First-principles data

lead zirconate (space group #148) by r2SCAN shifted to the HSE06 gap+SOC → refractive index at long wavelengths 2.18, electronic permittivity 4.77, refractive index at 589 nm 2.27, birefringence at long wavelengths 0.095, birefringence at 589 nm 0.102, Abbe number 19; vs expt.: PbZrO3 (Pbam): refractive index 2.16 (at 589 nm, least principal value), electronic permittivity 4.8
Mn₃WO₆ (space group #146) by r2SCAN+U shifted to the HSE06 gap → refractive index at long wavelengths 2.24, electronic permittivity 5.04, refractive index at 589 nm 2.38, birefringence at long wavelengths 0.043, birefringence at 589 nm 0.043, Abbe number 11
Sr₂FeScAsO₃ (space group #129) by r2SCAN shifted to the HSE06 gap → refractive index at long wavelengths 2.62, electronic permittivity 6.88, refractive index at 589 nm 3.29, birefringence at long wavelengths 0.442, birefringence at 589 nm 1.523, onset of direct absorption at 1 per μm 1.32 eV
K₅CuO₂S (space group #123) by r2SCAN+rVV10 shifted to the HSE06 gap → refractive index at long wavelengths 1.72, electronic permittivity 2.95, refractive index at 589 nm 1.78, birefringence at long wavelengths 0.022, birefringence at 589 nm 0.028, Abbe number 16
copper monofluorophosphate (space group #2) by r2SCAN shifted to the HSE06 gap → refractive index at long wavelengths 1.60, electronic permittivity 2.56, refractive index at 589 nm 1.62, birefringence at long wavelengths 0.122, birefringence at 589 nm 0.142, Abbe number 31
SrZnB₂O₅ (space group #5) by r2SCAN shifted to the HSE06 gap → refractive index at long wavelengths 1.66, electronic permittivity 2.77, refractive index at 589 nm 1.68, birefringence at long wavelengths 0.072, birefringence at 589 nm 0.075, Abbe number 65
CeCdPN (space group R-3m) by r2SCAN shifted to the HSE06 gap → refractive index at long wavelengths 3.56, electronic permittivity 12.7, refractive index at 589 nm 4.74, birefringence at long wavelengths 0.298, birefringence at 589 nm 0.629, onset of direct absorption at 1 per μm 1.44 eV
Na3BO3 (space group P21/c) by r2SCAN shifted to the HSE06 gap → refractive index at long wavelengths 1.52, electronic permittivity 2.31, refractive index at 589 nm 1.53, birefringence at long wavelengths 0.028, birefringence at 589 nm 0.030, Abbe number 53
Tl3TaS4 (space group I-43m) by r2SCAN+rVV10 shifted to the HSE06 gap → refractive index at long wavelengths 2.60, electronic permittivity 6.75, refractive index at 589 nm 2.81, Abbe number 9.6, onset of direct absorption at 1 per μm 3.43 eV, computed onset above band gap 0.20 eV
Li2SeO4 (space group R-3) by r2SCAN shifted to the HSE06 gap → refractive index at long wavelengths 1.60, electronic permittivity 2.56, refractive index at 589 nm 1.62, birefringence at long wavelengths 0.008, birefringence at 589 nm 0.008, Abbe number 60
C10H7BF2 (space group P21/c) by r2SCAN+rVV10 shifted to the HSE06 gap → refractive index at long wavelengths 1.85, electronic permittivity 3.43, refractive index at 589 nm 1.94, birefringence at long wavelengths 0.505, birefringence at 589 nm 0.604, Abbe number 12
RbAg₅Cl₈ (space group #2) by r2SCAN+rVV10 shifted to the HSE06 gap → refractive index at long wavelengths 4.35, electronic permittivity 18.9, refractive index at 589 nm 1.21, birefringence at long wavelengths 2.806, birefringence at 589 nm 1.230, onset of direct absorption at 1 per μm 0.57 eV
C4H14N2O10Te2V2 (space group P-1) by r2SCAN+U+rVV10 shifted to the HSE06 gap → refractive index at long wavelengths 1.93, electronic permittivity 3.71, refractive index at 589 nm 1.98, birefringence at long wavelengths 0.171, birefringence at 589 nm 0.197, Abbe number 23
Fe5(PO4)4 (space group P-1) by r2SCAN+U shifted to the HSE06 gap → refractive index at long wavelengths 1.81, electronic permittivity 3.29, refractive index at 589 nm 1.75, birefringence at long wavelengths 0.098, birefringence at 589 nm 0.201, onset of direct absorption at 1 per μm 1.64 eV
TlNdAg₂S₃ (space group #62) by r2SCAN shifted to the HSE06 gap → refractive index at long wavelengths 2.70, electronic permittivity 7.30, refractive index at 589 nm 2.99, birefringence at long wavelengths 0.003, birefringence at 589 nm 0.073, onset of direct absorption at 1 per μm 2.38 eV
SrTi(BO₃)₂ (space group #148) by r2SCAN shifted to the HSE06 gap → refractive index at long wavelengths 1.87, electronic permittivity 3.49, refractive index at 589 nm 1.91, birefringence at long wavelengths 0.113, birefringence at 589 nm 0.124, Abbe number 29